{"compound": "diamond-cubic germanium", "space_group": "Fd3̄m", "system": "(001) surface, 5.7 Å film with H-terminated surfaces", "method": "LDA", "surface formation energy with respect to the bulk and H₂ molecules [J/m^2]": 0.271}
{"compound": "4H-silicon carbide", "system": "(101̄0) surface, 10.7 Å film with H-terminated surfaces", "method": "r2SCAN", "surface formation energy with respect to the bulk and H₂ molecules [J/m^2]": -0.011}